Calculated properties

Compound, Space group, Case, Theory, Remark, Result
tetragonal Mn2Ir4InAl, P4/mmm, -, rVV10, -, average DOS within approximately ±0.2 eV of the Fermi level 0.600 states/eV per atom; near-E_F spin polarization 90.05 %; Hill-averaged shear modulus G_H 73.16 GPa; Young's modulus (Voigt–Reuss–Hill average) 195.9 GPa; second-order elastic constant C11 330.0 GPa; second-order elastic constant C12 92.81 GPa
monoclinic C2I4O2Pt2, C2/c, -, LDA, -, calculated band-gap energy 1.48 eV
tetragonal Sr3Ru2O7 (bilayer strontium ruthenate), I4/mmm, -, HISS, -, magnetization M 0.33 μB/atom
rhombohedral V4N3, R-3m, -, PBEsol, -, E_f -1.15 eV atom⁻¹
Ta2CoPt2CuAl2, P-4m2, -, N12, doubtful: it includes the strain energy of another functional's geometry, E_f -0.44 eV atom⁻¹
hcp cadmium, -, P = 3 GPa, PBEsol, -, lowest Γ-point phonon frequency excluding acoustic modes (imaginary reported as negative) 48.11 cm⁻¹
trigonal KIrS2, P-3m1, -, r2SCAN, -, Debye temperature derived from elastic moduli 326.6 K
tetragonal Hf4RuRh, P4/mmm, -, PET-OMat-S (machine-learned potential), -, Hill-averaged shear modulus G_H 62.29 GPa; Young's modulus (Voigt–Reuss–Hill average) 164.2 GPa; second-order elastic constant C11 253.0 GPa; second-order elastic constant C12 107.6 GPa; second-order elastic constant C13 108.1 GPa; second-order elastic constant C33 206.0 GPa
HfV2Ta6C6, Immm, -2.4% biaxial strain in the (010) plane, PET-OMAD-S (machine-learned potential), -, cell volume per atom 12.0 Å3/atom
trigonal Co2Cu4Al9, P-3m1, -, r2SCAN, -, calculated density 4.839 g/cm^3; mean nearest-neighbour distance 2.415 Å; a-axis length 4.063 Å; cell length c 14.76 Å; ⟨d⟩ from the Co site to its 11 NNs 2.533 Å
hexagonal Sc3YN2, P6_3/mmc, P = 2 GPa, r2SCAN, -, a-axis length 3.226 Å; cell length c 22.06 Å; calculated density 4.205 g/cm^3; mean nearest-neighbour distance 2.385 Å; minimum first-shell coordination distance d_min of Sc 2.199 Å; longest Sc–neighbour distance in the first coordination sphere 2.288 Å
monoclinic Sb4Se4TeS, C2/m, -, rev-vdW-DF2, -, cell volume per atom 27.5 Å3/atom